Computed values

When L12 ScIr₃ (at 2 GPa) is calculated with DFT-HSE06, the computed band gap is 0.00 eV.
When Sr₂Ca₂MgCdP₄ (#8) (-1% uniaxial strain along [100]) is calculated with GLLB-SC, the computed band gap is 2.50 eV.